| formula | case | method | remark | result |
|---|---|---|---|---|
| clean TiN(100) surface | reaction RuCpEt(CO)2 → Ru(C5H5)Et(CO)* + CO* (RuCpEt(CO)2 = dicarbonyl(cyclopentadienyl)(ethyl)ruthenium) at a full inhibitor layer of acetic acid (bound by AcOH → C2H3O2* + ½ H2; 5.6 per nm²), 1.78 nm² periodic slab, gas held at 10 Pa | transition-state theory on r2SCAN+rVV10 | not checked against measurements; an unconfirmed saddle; with estimated vibrations | log10 of the pre-exponential factor for the reaction from the adsorbed state in s⁻¹ at 250 °C 12.0; log k (base 10, k in s⁻¹) for the surface reaction from the adsorbed state at 250 °C -9.9 |
| clean (110) surface of tungsten | reaction [C4H9S]* + AlMe2(OiPr) → Me* + [C4H9S]AlMe(OiPr) (AlMe2(OiPr) = isopropoxodimethylaluminium) at a full inhibitor layer of butanethiol (bound by BuSH → C4H9S* + ½ H2; 6.1 per nm²), 1.48 nm² periodic slab, gas held at 10 Pa | transition-state theory on r2SCAN+rVV10 | not checked against measurements; an inhibitor lifts off the surface, over an unknown barrier; from a constrained structure, not a true saddle; with estimated vibrations | log10 of the pre-exponential factor for the reaction from the adsorbed state in s⁻¹ at 250 °C 10.7; log k (base 10, k in s⁻¹) for the surface reaction from the adsorbed state at 250 °C -21.1 |
| a-HfO₂ with an OH site density of 6.7 sites/nm² | reaction O-H* + HfCpCl3 → O-Hf(C5H5)Cl2* + HCl (HfCpCl3 = trichloro(cyclopentadienyl)hafnium) at a full inhibitor layer of acetylacetone (enol) (bound by Hacac + OH* → C5H7O2* + H2O; 3.3 per nm²), 1.19 nm² periodic slab, gas held at 10 Pa | transition-state theory on r2SCAN+rVV10 | not checked against measurements; a surface atom is drawn up, over an unknown barrier; an unconfirmed saddle; one patch of a glass that a learned potential made; with estimated vibrations | log10 of the pre-exponential factor for the reaction from the adsorbed state in s⁻¹ at 250 °C 11.1; log k (base 10, k in s⁻¹) for the surface reaction from the adsorbed state at 250 °C -10.0 |
| clean (111) surface of copper | reaction [C8H17S]* + Ru(tmm)(CO)3 → [C8H17S]Ru(tmm)(CO)2* + CO (Ru(tmm)(CO)3 = tricarbonyl(trimethylenemethane)ruthenium) at a full inhibitor layer of 1-octanethiol (bound by OctSH → C8H17S* + ½ H2; 6.1 per nm²), 1.48 nm² periodic slab, gas held at 10 Pa | transition-state theory on r2SCAN+rVV10 | not checked against measurements; from a constrained structure, not a true saddle; with estimated vibrations | log10 of the pre-exponential factor for the reaction from the adsorbed state in s⁻¹ at 250 °C 12.6; log k (base 10, k in s⁻¹) for the surface reaction from the adsorbed state at 250 °C -77.3 |
| clean (0001) surface of ruthenium | reaction CoCp2 → Co(C5H5)* + C5H5* (CoCp2 = bis(cyclopentadienyl)cobalt) at a full inhibitor layer of bis(dimethylamino)dimethylsilane (bound by SiMe2(NMe2)2 → SiC6H17N2* + ½ H2; 1.9 per nm²), 1.57 nm² periodic slab, gas held at 10 Pa | transition-state theory on r2SCAN+rVV10 | not checked against measurements; from a constrained structure, not a true saddle; the inhibitors move aside, over an unknown barrier; with estimated vibrations | log10 of the pre-exponential factor for the reaction from the adsorbed state in s⁻¹ at 250 °C 11.3; log k (base 10, k in s⁻¹) for the surface reaction from the adsorbed state at 250 °C 5.9 |
| Mo(110)-(2×1)-O (0.5 ML, threefold hollow sites) | reaction O-[C3H9Si]* + Hf(NMe2)4 → O-Hf(NMe2)3* + [C3H9Si]NMe2 (Hf(NMe2)4 = tetrakis(dimethylamido)hafnium) at a full inhibitor layer of (dimethylamino)trimethylsilane (bound by SiMe3(NMe2) → SiC3H9* + C2H6N*; 1.1 per nm²), 1.82 nm² periodic slab, gas held at 10 Pa | transition-state theory on r2SCAN+rVV10 | not checked against measurements; from a constrained structure, not a true saddle; the top is only an upper limit; the top may be a constrained point on the way into the layer; with estimated vibrations | log10 of the pre-exponential factor for the reaction from the adsorbed state in s⁻¹ at 250 °C 7.8; log k (base 10, k in s⁻¹) for the surface reaction from the adsorbed state at 250 °C -9.8 |
| disordered RuO₂ layer on Ru(0001), with 3.8 OH per nm² (a model of ruthenium's native oxide) | reaction [C4H9S]* + HfCl4 → Cl* + [C4H9S]HfCl3 at a full inhibitor layer of butanethiol (bound by BuSH + OH* → C4H9S* + H2O; 3.8 per nm²), less one molecule per cell,, 1.57 nm² periodic slab, gas held at 10 Pa | transition-state theory on r2SCAN+rVV10 | not checked against measurements; from a constrained structure, not a true saddle; its electronic state is in doubt; one patch of a glass that a learned potential made; the reference layer relaxed to a lower form; with estimated vibrations | log10 of the pre-exponential factor for the reaction from the adsorbed state in s⁻¹ at 250 °C 13.1; log k (base 10, k in s⁻¹) for the surface reaction from the adsorbed state at 250 °C 5.5 |
| a-SiO₂ with an OH site density of 4.1 sites/nm² | reaction [C7H5O2]* + HfCl4 → Cl* + [C7H5O2]HfCl3 at a full inhibitor layer of benzoic acid (bound by PhCOOH + OH* → C7H5O2* + H2O; 3.4 per nm²), less one molecule per cell,, 1.45 nm² periodic slab, gas held at 10 Pa | transition-state theory on r2SCAN+rVV10 | not checked against measurements; a higher saddle may lie on the way; from a constrained structure, not a true saddle; one patch of a glass that a learned potential made; the slab has a lower form; with estimated vibrations | log10 of the pre-exponential factor for the reaction from the adsorbed state in s⁻¹ at 250 °C 13.1 |